| crystal | case | method | remark | E_t − E_v (+2/0), a-In2O3 [eV] |
|---|---|---|---|---|
| Sn_In + F near the interface of amorphous HfO2 on amorphous In2O3 | 6.6 Å deep in a-In2O3, measured from interface 1 | TASK | one site in one model; the glass itself may hold the carrier; the passivant doesn't stay bonded at the defect; includes a wider rearrangement of the stack; involves a charge at which the stack's own anions bond to each other; the same calculation in HSE06 missed its lab check | 0.88 |